DFT results

1. amorphous InGaZnO4 (bare surface), recoil ejection of O from the surface, O sitting 0.38 Å below the top atom, 2-fold coordinated to substrate Ga, kicked straight out along the normal, lateral cell area 1.16 nm², 0 K: r2SCAN molecular dynamics (remark: not checked against measurements; a learned potential made the glass) estimated outward kinetic energy of the ejected O atom after a recoil of 7.416 eV 0.57 eV, estimated outward kinetic energy of the ejected O atom after a recoil of 9.022 eV 2.40 eV
2. cubic yttrium sesquioxide (Ia-3, cubic), nitrogen-for-oxygen substitution neighboring a calcium-for-yttrium substitution, charge +1, spin 1/2, on the Y site with 6 O at a mean 2.28 Å, about C1 symmetry, nucleus: Y with 5 O at 2.21 to 2.33 Å and 1 N at 2.61 Å, 2.61 Å from the atom with the most spin: HSE06 hybrid DFT (remark: the isotropic part lacks core polarization) isotropic hyperfine constant a of yttrium-89 -8.76 MHz, A_dip(⁸⁹Y) (A∥ = A_iso + 2A_dip) -2.13 MHz
3. ZrC (Fm-3m), Mn migration by the vacancy mechanism, on Zr's site, paired with a vacancy of Zr: r2SCAN meta-GGA (remark: not checked against measurements) solute–vacancy binding energy (positive = attractive) 1.02 eV
4. dissociation of adsorbed C2H6 to adsorbed C2H5 and H on Sc/Si-terminated ScSi(010) (unit cell with c < a < b): harmonic transition-state theory on RPBE//rev-vdW-DF2 log10 of the forward rate coefficient in s⁻¹ at 200 °C -1.3, log10 of the forward rate coefficient in s⁻¹ at 300 °C 0.9, log10 of the forward rate coefficient in s⁻¹ at 400 °C 2.5, log10 of the site-normalized backward rate constant in s⁻¹ at unit coverages, 300 °C 2.5, reactive sticking coefficient at 300 °C (log10) -14.5
5. otherwise H-terminated Si(111), reaction F* + H* → HF(g) (recombinative desorption) at two neighbouring top atoms (Si-F and Si-H), in-plane supercell area 1.15 nm²: RPBE//r2SCAN+rVV10 (remark: not checked against measurements) reaction energy ΔE_r to the isolated products 2.96 eV
6. zinc-blende ZnS (F-43m), Ag on Zn's site next to Na on Zn's site, in its lowest form at each charge: HSE06 hybrid DFT (remark: the pair may not be bound; not checked against measurements) Ω_rel for q = -2 with E_F at the valence-band maximum 20.3 Å^3, Ω_rel for q = -2 with E_F at the conduction-band minimum 0.0 Å^3, lower bound over defect orientations of the formation energy change per unit tensile biaxial strain in the (001) plane, charge -2, Fermi level at VBM -85 meV/%, maximum dE_f/dε over defect orientations for biaxial tensile strain in the (001) plane, q = -2, E_F at the VBM -63 meV/%, dE_f/dε for uniaxial stress ∥ [110] (ε > 0 in tension, q = -2, E_F = E_VBM, min. over orientations) -44 meV/%, max ∂E_form/∂ε for [110] uniaxial stress, tension positive, maximum taken over orientations, charge state q = -2, ε_F = VBM -23 meV/%
7. bare Co(0001), reaction OH* → O* + H* (ligand's decomposition on a metal; following H2O → OH* + H), 0.84 nm² cell: r2SCAN+rVV10 (remark: not checked against measurements) Δ_rE -0.01 eV
8. pristine (0001) facet of hexagonal-phase La2O3, Cl atom (in ClH2Si; bonded to Si, and to La of the surface) of reacted SiH2Cl2 (split into ClH2Si (on La and O) and Cl (on La)), 0.83 nm⁻² coverage: r2SCAN ΔSCF on r2SCAN+rVV10 geometries (remark: its lab check passed, but had no case like this; other products may be lower; a little less sure, as it converged slowly) BE(Cl 2p3/2) relative to E_vac of the surface prior to adsorption (single-line experimental calibration) 204.36 eV
9. surface-hydroxylated bixbyite-structured In2O3(111) bearing 3.4 bridge-bonded OH per nm², O atom (in C2H6GaO; bonded to H and Ga; accepting an H bond from O) of the adsorbed product of the step O-GaEt2* + H2O → O-GaEt(OH)* + C2H6 (earlier: GaEt3 binds at O-H and loses Et as C2H6), 0.56 nm⁻² coverage: r2SCAN on r2SCAN+rVV10 geometries (remark: the product may have lower forms) ground-state q_Bader(O) -1.33 e, QTAIM charge of O in the presence of the core hole, including the hole's charge -0.80 e, extra electrons in the adsorbate's Bader volumes with the core hole relative to the ground state (overestimate of charge transfer) 0.18
10. amorphous In-Zn oxide (In:Zn = 5:1), O atom (bonded to 1 In and 3 Zn; 2.81 Å from the defect) at interstitial H (charge -1; as a hydroxyl; nearest metals Zn at 2.5 Å, Zn at 2.7 Å, In at 2.8 Å, In at 2.8 Å and In at 2.9 Å): LAK on r2SCAN geometries (remark: such values missed their lab check; a learned potential made the glass; it may ionize in a larger cell; metals trap two of the electrons, and in HSE06 such forms are almost never as stable as charge +1; the sign means little, as η is near 1) ¹⁷O NMR quadrupolar coupling parameter C_Q -1.77 MHz
11. cleavage of NH3* into NH2* + H* on a D0₂₃ ZrAl3(110) slab terminated by Al: r2SCAN+rVV10//rev-vdW-DF2 (remark: not checked against measurements) Δ_rE for separately adsorbed species -0.93 eV
12. HfO2 (Pca21), Sr on Hf's site next to Ta on Hf's site, charge 0, spin 1/2, about C1 symmetry, nucleus: Sr with 8 O at 2.31 to 3.05 Å, part of the defect, 2.32 Å from the atom with the most spin: HSE06 hybrid DFT (remark: this charge is never the stable one; the electron may be partly the host's own; the isotropic part lacks core polarization) a_iso(⁸⁷Sr) -19.3 MHz, ⁸⁷Sr anisotropic hyperfine coupling b (A∥ = a + 2b) -7.11 MHz
13. β-gallium sesquioxide, osmium-for-gallium substitution, charge +1, spin 1, on the Ga site with 6 O at a mean 2.00 Å, about Cs symmetry, nucleus: Ga with 4 O at 1.82 to 1.88 Å, 3.38 Å from the atom with the most spin, mean of 2 alike: HSE06 hybrid DFT N↑ − N↓ in the atom's Voronoi cell 0.005 electrons, net s-electron spin within the atom's projector augmented-wave sphere 0.002 electrons, atomic p spin population ρ_p (PAW sphere) 0.003 electrons, d-projected spin magnetization within the atom's PAW sphere 0.002 electrons
14. adsorbate-free Ir(111), C atom (bonded to H and 2 C, and to Ir of the surface; one of 4 alike) of intact adsorbed CoCp2, 0.98 nm⁻² coverage: PBEsol ΔSCF on r2SCAN+rVV10 geometries (remark: not checked against measurements; partly dissociated, with a bond stretched by over 18%; may be in another magnetic state) XPS chemical shift of C 1s vs. C bonded to 4 H in CH4(g) (adsorbate-free surface work function added) -1.38 eV
15. diffusion of the Si self-interstitial along the (114)[1-10] symmetric tilt grain boundary in C11b MoSi2: r2SCAN meta-GGA (remark: not checked against measurements) energy change on moving the defect from bulk MoSi2 to the boundary (negative if energetically favourable) -3.12 eV
16. GaP (F-43m) with Ge on 3.12% of the P sites (7.7×10²⁰ cm⁻³), periodic array of neutral dopants, at the undoped r2SCAN lattice, no spin-orbit coupling: HSE06 on r2SCAN geometries (remark: not checked against measurements) free-hole count per dopant 1, calculated undoped host band gap 2.262 eV